Simulation summary

Within rVV10, Zr substituting for Ti (Zr_{Ti}) (3-fold site) in ordered TiMoS3.5Te0.5 (P3m1) (1/8 substitution) is found to have a substitution energy E_sub of -0.08 eV.
Ta substituting for Hf in K2HfTeO6 (Fm-3m) (1 in 4) was studied in PET-MAD-S 1.6 (machine-learned potential), where its substitution energy E_sub equals 1.53 eV.
Within optPBE-vdW, Zn substituting for Mn (Zn_{Mn}) (4-fold site) in NiMn5S8 (I-4m2) (1/10 substitution) (remark: doubtful: it includes the strain energy of another functional's geometry) is found to have a substitution energy E_sub of -0.22 eV.
Ge substituting for Sb (Ge_{Sb}) in RuZr5Sb3 (P63/mcm) (1/12 substitution) was studied in BEEF-vdW (remark: doubtful: it includes the strain energy of another functional's geometry), where its substitution energy E_sub equals -0.24 eV.
In substituting for Sb (In_{Sb}) in cubic Ti3Sb (1/8 substitution) was studied in PET-MAD-S 1.6 (machine-learned potential), where its substitution energy E_sub equals 1.31 eV.
Within PBEsol, Si substituting for P (Si_{P}) (site 2 of 2) in ordered NbAs0.5P0.5 (C2) (1/9 substitution) is found to have a substitution energy E_sub of 1.47 eV.
Within PBEsol, Co substituting for Al (Co_{Al}) (site 1 of 2) in D022 Al3Ti (I4/mmm) (1/27 substitution) is found to have a substitution energy E_sub of 1.36 eV.
Ni substituting for Ag (site 2 of 2) in Ag3PSe4 (Pmn21) (1 in 12) was studied in HSE06 (remark: doubtful: it includes the strain energy of another functional's geometry), where its substitution energy E_sub equals -0.18 eV.
Within PBEsol, As substituting for O (As_{O}) in ZnO (F-43m) (1/16 substitution) (remark: doubtful) is found to have a substitution energy E_sub of 5.15 eV.
Within LDA, Nb substituting for Ti (Nb_{Ti}) in TiCl2 (Fmm2) (1/12 substitution) (remark: doubtful: it includes the strain energy of another functional's geometry) is found to have a substitution energy E_sub of 2.01 eV.
Within optB88-vdW, Al substituting for Sn (Al_{Sn}) in SnAuPd2Sb (P3m1) (1/6 substitution) (remark: doubtful: it includes the strain energy of another functional's geometry) is found to have a substitution energy E_sub of -1.12 eV.
Rh substituting for Y in Y2C3N6 (P-1) (1 in 6) was studied in r²SCAN, where its substitution energy E_sub equals 8.38 eV.
Within PET-MAD-S 1.6 (machine-learned potential), I substituting for S (I_{S}) (3-fold site) in Bi3S4 (R-3m) (1/16 substitution) (remark: doubtful: it includes the strain energy of another functional's geometry) is found to have a substitution energy E_sub of 0.72 eV.
Within r²SCAN, As substituting for P (As_{P}) in Ti4CP2N (P-3m1) (1/8 substitution) is found to have a substitution energy E_sub of 0.58 eV.
Within r²SCAN, Hg substituting for Al in ScAlN2 (Pmc21) (1 in 8) (remark: doubtful: it includes the strain energy of another functional's geometry) is found to have a substitution energy E_sub of 6.45 eV.
In substituting for Pd in LaPd2Al3 (P6/mmm) (1 in 12) was studied in HSE06 (remark: doubtful: it includes the strain energy of another functional's geometry), where its substitution energy E_sub equals 1.75 eV.
Within LDA, Sb substituting for Ge (Sb_{Ge}) in half-Heusler NiZrGe (1/8 substitution) (remark: doubtful: it includes the strain energy of another functional's geometry) is found to have a substitution energy E_sub of 0.53 eV.
Within r²SCAN, Re substituting for Ni (Re_{Ni}) in 2H-NiBaO3 (P63/mmc) (1/6 substitution) (remark: doubtful) is found to have a substitution energy E_sub of -2.50 eV.
Within SevenNet-0 (machine-learned potential), Si substituting for Al (Si_{Al}) (site 2 of 3) in Al2S3 (R-3) (1/16 substitution) is found to have a substitution energy E_sub of 1.93 eV.
Within r²SCAN, Ta substituting for W (Ta_{W}) (next to 4 Ti and 10 W) in W7Ti2 (P-3m1) (1/28 substitution) is found to have a substitution energy E_sub of 0.12 eV.
Ti substituting for As (Ti_{As}) in VAg2AsO6 (P-1) (1/4 substitution) was studied in r2SCAN+D3(BJ)-ATM (remark: doubtful: it includes the strain energy of another functional's geometry), where its substitution energy E_sub equals -4.07 eV.
Within PBEsol, In substituting for Al (In_{Al}) in Al2Ag3La (P6/mmm) (1/12 substitution) is found to have a substitution energy E_sub of 0.30 eV.
Al substituting for Zn (Al_{Zn}) in Zn2Pd9Mg (P4/mmm) (1/8 substitution) was studied in HSE06 (remark: doubtful: it includes the strain energy of another functional's geometry), where its substitution energy E_sub equals -1.31 eV.
In substituting for Au (In_{Au}) in AuHf2N (P63/mmc) (1/8 substitution) was studied in r²SCAN, where its substitution energy E_sub equals 0.19 eV.